r2SCAN+rVV10 gives RbPmTe2 (R-3m) a hole mass (in the ab plane) of 0.39 m_e and a hole mass (along c) of 2.3 m_e.

r²SCAN predicts that In₃Ga₂Sn₂ (C2/m, monoclinic) has a formation energy of 0.09 eV/atom.

r²SCAN predicts that Ca2PtGaO6 (P21/c) has an electrons per atom (filled shells, O 2p) of 5.0 and a band centre from the Fermi level (filled shells, O 2p) of -2.76 eV.

r²SCAN gives CaPtSn3 (I4mm) a unscreened plasma energy of free electrons of 3.98 eV, a least unscreened plasma energy over polarisations of 3.79 eV, a lowest plasmon of 12.90 eV, a sunlight absorbed by an opaque piece of 39 %, a daylight through a 10 nm film of 18 % and a width of hyperbolic range of 0.00 eV.

r²SCAN predicts that K2SrPa2O7 (I4/mmm) has a formation energy of -3.26 eV/atom.

r2SCAN+rVV10 gives C20H24CuN2O4 (P-1) an electron mass (along [110]) of 7.2 m_e.

r²SCAN predicts that BeS (P6₃mc, hexagonal) has an electron density of states mass of 1.1 m_e, an effective density of conduction states at 300 K of 3e+19 per cm³, a distance to the next conduction band of 0.00 eV, a hole mass of 1.1 m_e, a hole density of states mass of 1.9 m_e and an effective density of valence states at 300 K of 6.5e+19 per cm³.

r²SCAN predicts that Mg₂Ag₉Zn (P4/mmm, tetragonal) has a plasma frequency of 8.29 eV, a rms Fermi velocity of 12.9 ×10⁵ m/s, a resistivity times mean free path of 9.50 ×10⁻¹⁶ Ω m², a lowest plasma frequency of 8.24 eV, a highest plasma frequency of 8.38 eV and a resistivity times mean free path along best axis of 9.47 ×10⁻¹⁶ Ω m².

r2SCAN+U gives LiMnP₃O₉ (P2₁2₁2₁, orthorhombic) a largest spin moment within a sphere of 4.28 μB, a mean spin splitting in the top 1 eV of filled states of 0.001 eV, a mean spin splitting in the bottom 1 eV of empty states of 0.004 eV and a best other order less best altermagnet of 0.0 meV per magnetic atom.

r2SCAN+U gives Li₂Ba₂PuO₆ (R3̄m, rhombohedral) a nearest neighbours (Li–O) of 1.80 Å, a nearest neighbours (Pu–O) of 2.06 Å and a nearest neighbours (Ba–O) of 2.85 Å.

r²SCAN gives Ba2NiZn4 (I4/mmm) a states at the Fermi level per eV per atom of its element (Ba 5d) of 1.29, a states at the Fermi level per eV per atom of its element (Ni 3d) of 0.45 and a states at the Fermi level per eV per atom of its element (Zn 3d) of 0.005.

r2SCAN+rVV10 gives Sr₃Ag₂Bi₃ (Cmcm, orthorhombic) an absorption of a small sphere in water (400 to 700 nm) of 11 μm²/μm³ and an absorption of a small sphere in water (700 to 1350 nm) of 4.5 μm²/μm³.

r²SCAN gives Mn₃Ni₄Ga (I4/mmm, tetragonal) an electrons per atom (filled shells, Mn 3d) of 5.6, a band centre from the Fermi level (filled shells, Mn 3d) of -2.96 eV, an electrons per atom (filled shells, Ni 3d) of 8.8, a band centre from the Fermi level (filled shells, Ni 3d) of -2.57 eV, an electrons per atom (filled shells, Ga 4s) of 1.3 and a band centre from the Fermi level (filled shells, Ga 4s) of -7.72 eV.

r2SCAN+rVV10 predicts that 1T-PtTe₂ has an absorption of a small sphere in water (400 to 700 nm) of 14 μm²/μm³ and an absorption of a small sphere in water (700 to 1350 nm) of 4.1 μm²/μm³.

r²SCAN gives La₂(HPO₃)₃·H₂O (C2/c, monoclinic) an electrons per atom (filled shells, La 5d) of 1.0, a band centre from the valence band top (filled shells, La 5d) of -3.08 eV, an electrons per atom (filled shells, La 4f) of 0.2, a band centre from the valence band top (filled shells, La 4f) of -2.02 eV, an electrons per atom (filled shells, H 1s) of 0.8 and a band centre from the valence band top (filled shells, H 1s) of -4.30 eV.

HSE06 predicts that BaNdCo₂O₅ (P4/mmm, tetragonal) (remark: 4f moments left out) has a sizes of the largest moments within atomic spheres (Co) of 2.23 μB.

HSE06 gives Cs₂NaTiOF₅ (I4mm, tetragonal) a calculated least direct gap of 5.94 eV and a calculated band gap with spin-orbit coupling of 5.92 eV.

r²SCAN predicts that Sb₂O(SO₄)₂ (P4₁2₁2, tetragonal) has a hole mass (in the ab plane) of 3.7 m_e and a hole mass (along c) of 1.5 m_e.

r2SCAN+U predicts that MgFe₂NbO₆ (P1, triclinic) has a distance to the next valence band of its spin of 1.40 eV and a distance to the valence top of the other spin of 1.04 eV.

r²SCAN predicts that Ba₂Pt₈P (Amm2, orthorhombic) has a mean Bader charge (Ba) of 1.34 e, a mean Bader charge (Pt) of -0.37 e and a mean Bader charge (P) of 0.25 e.

r²SCAN predicts that Rh2SiBi (Pmc21) has a states at the Fermi level of 0.20 per eV per atom.

r²SCAN predicts that Ti₆Fe₅Co (Cmmm, orthorhombic) has a states at the Fermi level of 0.37 per eV per atom.

r2SCAN+rVV10 gives La₂Ru (C2/m, monoclinic) a permittivity at 633 nm (ε1) of 2.8 and a permittivity at 633 nm (ε2) of 26.

r²SCAN gives Pd₂RhSb (P4/mmm, tetragonal) a states at the Fermi level per eV per atom of its element (Pd 4d) of 0.26, a states at the Fermi level per eV per atom of its element (Rh 4d) of 0.56, a states at the Fermi level per eV per atom of its element (Sb 5s) of 0.009 and a states at the Fermi level per eV per atom of its element (Sb 5p) of 0.11.

r²SCAN gives Sc₄SnSbO (Cmcm, orthorhombic) a states at Fermi level with spin-orbit coupling of 0.61 per eV per atom.

r2SCAN + SOC predicts that NaSrIrH₆ (F4̄3m, cubic) has a r2SCAN gap with the coupling of 3.43 eV.

r2SCAN+U shifted to the HSE06 gap predicts that AmVSiO₅ (P1̄, triclinic) has a refractive index at long wavelengths of 2.20, an electronic permittivity of 4.84, a refractive index at 589 nm of 3.49, a birefringence at long wavelengths of 0.462, a birefringence at 589 nm of 2.762 and an onset of direct absorption at 1 per μm of 2.08 eV.

r²SCAN gives La₂Ag₆Al₃ (P6̄2m, hexagonal) a width of hyperbolic range of 0.00 eV and a mean interband ε2 from 800 to 2500 nm of 47.

r²SCAN predicts that Ag3Au8In2 (Cmmm) has a formation energy of -0.08 eV/atom.

r²SCAN predicts that C40 VSi₂ (P6₂22, hexagonal) has a resistivity times mean free path along worst axis of 22.1 ×10⁻¹⁶ Ω m² and a spin polarisation of current of -15 %.

r²SCAN gives MgTiO₃ (P1̄, triclinic) a hole mass (at 10° from b) of 2.1 m_e, a hole mass (at 14° from [10−1]) of 3.4 m_e and a hole mass (at 14° from [1−11]) of 7.4 m_e.

r2SCAN+rVV10 predicts that Cs2Sc2PaSe6 (C2/m) has an elastic constant (C44) of 15.5 GPa, an elastic constant (C55) of 14.7 GPa, an elastic constant (C66) of 24.6 GPa, an elastic constant (C15) of -5.8 GPa, an elastic constant (C25) of 7.6 GPa and an elastic constant (C35) of 0.6 GPa.